DFT results

r2SCAN+rVV10 gives a neutral N atom on Si's site in hydrogen-covered silicon (001)-2×1 surface with its in-plane lattice parameter changed by −1.5% (surface cell area 2.29 nm²) (remark: includes a rearrangement of the surface) an average N–host bond length in the topmost atomic layer of 1.96 angstrom, a mean N–host bond distance at a third-layer site between the dimer rows of 1.83 angstrom, a mean N–host bond length in the third atomic layer (under a dimer row) of 1.80 angstrom, an average length of the N–host bonds in the fourth atomic layer, in the trough between dimer rows of 1.83 angstrom, a ⟨d(N–host)⟩, layer 4, under a dimer row of 1.98 angstrom and a mean N-host bond distance (N in the 6th atomic layer) of 1.84 angstrom.
r2SCAN+rVV10 predicts that a neutral N atom on Si's site in H-covered 3C-SiC(001) 2×1 surface (surface cell area 1.52 nm²) (remark: the dopant has lost some of that site's bonds) has a mean nearest-neighbour N–host distance in the ninth atomic layer of 1.58 angstrom.